First-principles data

* Bi2Zn (P-3m1): vdW-DF2 (remark: doubtful) DOS within ~0.2 eV of E_F 0.351 states/eV per atom
* GeIr2LaSi (I4mm): DFT-HSE06 DOS within ~0.2 eV of E_F 0.259 states/eV per atom